Simulation summary

Within r2SCAN-L, Nb7Ni6 (space group R-3m) (at 20 GPa) is found to have a DOS within ~0.4 eV of EF of 0.942 states/eV per atom.
rhombohedral GaRuF6 (space group R-3) was studied in r2SCAN+D3(BJ), where its largest on-site spin moment equals 0.733 Bohr magnetons.
tetragonal Cu2MnMgN (space group P4/mmm) was studied in OFR2 (remark: not the ground state), where its net magnetization equals 0.54 μB per atom.
Within mTASK, TlNiAlF6 (space group P312) (+3.6% biaxial strain in the (0001) plane, other dimensions held) is found to have a computed E_gap of 3.91 eV.